{"compound": "In2ZnRh4Fe", "space_group": "P4/mmm", "method": "rVV10", "lowest optical-branch frequency at the BZ center (negative for an imaginary mode) [cm^-1]": 78.52}
{"compound": "Al3Ga4P2As5", "space_group": "R3m", "method": "PET-OMAD-S (machine-learned potential)", "shear modulus (VRH average) [GPa]": 38.35, "VRH-averaged elastic modulus E [GPa]": 97.09, "c11 [GPa]": 128.3, "c12 [GPa]": 43.71, "c13 [GPa]": 35.19, "c33 [GPa]": 137.2}
{"compound": "C5H4N2O3S2", "space_group": "P-1", "system": "(001) plane strained biaxially by -2.4%", "method": "rVV10", "computed electronic band gap [eV]": 2.0}
{"compound": "InCd2SbO6", "space_group": "R3", "method": "r²SCAN", "conduction-band effective mass [m_e]": 0.19}
{"compound": "CdCu2GeSeS3", "space_group": "P1", "method": "SevenNet-l3i5 (machine-learned potential)", "volume [Å³/atom]": 21}
{"compound": "GaFeCr2N", "space_group": "P4/mmm", "system": "(001) plane strained biaxially by -1.2%", "method": "r²SCAN", "net spin moment [μ_B/atom]": 1.4}
{"compound": "Sr4As2ClBr", "space_group": "P2/m", "system": "P2/m configuration, 46% heteroatomic pairs", "method": "HSE06", "unit-cell parameter a [Å]": 7.763, "unit cell dimension b [Å]": 4.536, "c-axis length [Å]": 7.857, "density [g/cm3]": 3.926, "average nearest-neighbour interatomic distance [Å]": 3.124}
{"compound": "Co3CrSb4", "space_group": "P-3m1", "system": "spin-parallel state", "method": "LDA", "computed electronic band gap [eV]": 0.0}